Calculated properties

formula & space group & case & functional & remark & result \\
\hline
La2 S2 Te1 & No. 160 & - & rev-vdW-DF2 & - & elastic constant C33 26.62 GPa; elastic constant C44 6.88 GPa; Poisson's ratio (Hill average) 0.334 \\
CaH$_2$ (calcium dihydride) & No. 129 & - & LDA & - & calculated band gap 2.61 eV \\
Ag2CoSiTe4 & I-42m & +0.8% biaxial strain in the (001) plane & r2SCAN & - & net magnetic moment 0.37 μB/atom \\
Ag1 C1 N1 Se1 & No. 58 & - & MACE-MPA-0 (machine-learned potential) & - & formation energy 0.23 eV/atom \\
Au4 Hf2 Pd3 & No. 12 & - & r2SCAN & - & volume 16.9 Å³/atom \\
Co1 Hf2 In1 & No. 123 & - & PBEsol & - & density of states within about 0.2 eV of the Fermi level 1.025 states/eV per atom; mean Fermi velocity 2.629 10⁵ m/s; spin polarisation near the Fermi level 3.59 %; shear modulus (Hill average) 31.04 GPa; Young's modulus (Hill average) 85.96 GPa; elastic constant C11 183.2 GPa \\
Ti2Sb2TeSe & Imm2 & at 1.5 GPa & r2SCAN & - & lattice constant a 3.677 Å; lattice constant b 5.627 Å; lattice constant c 12.72 Å; density 6.887 g/cm³; mean distance to the nearest neighbour 2.724 Å; shortest distance from Te to its first shell of neighbours 2.758 Å \\
CoNi & Pnma & - & PBEsol+DMFT & - & largest lasting moment of a d shell in the paramagnet 1.075 μB; largest instantaneous moment of a d shell 1.692 μB; mass enhancement of the quasiparticles 2.609 \\
Hf3Pd2Al3 & P-62m & on the lattice of Hf3Pd2In3 & TM & - & density of states within about 0.2 eV of the Fermi level 0.631 states/eV per atom \\
Co4 Fe1 Pt6 Rh1 & No. 25 & - & HSE06 & doubtful & volume 14.2 Å³/atom \\
C$_{10}$H$_8$N$_2$ & No. 14 & uniaxial [001] strain of +1% & rVV10 & doubtful & hole mass (harmonic mean over directions) 3.736 m_e \\
ordered Sr$_{1.5}$Ca$_{1.5}$Si$_5$ & No. 5 & - & PBEsol & - & formation energy -0.42 eV/atom \\
Mo1 Pt3 & No. 221 & biaxially strained by -1.5% in the (001) plane & PBEsol & - & net magnetic moment 0.37 μB/atom \\
Be3 Cd5 S7 Te1 & No. 8 & - & r2SCAN & - & calculated band gap 1.84 eV \\
O12 W1 Y6 & No. 148 & at a pressure of 12 GPa & DD-RSH-CAM & - & onset of strong absorption (10 per μm) 6.029 eV; reflectance at 589 nm 10.75 %; refractive index at 589 nm 1.976; extinction coefficient at 589 nm 0.000; refractive index at 193 nm 2.656; extinction coefficient at 193 nm 0.589 \\
As1 Ba1 Mn1 & No. 129 & at a pressure of 4.5 GPa & PBEsol & doubtful & lattice constant c 8.350 Å \\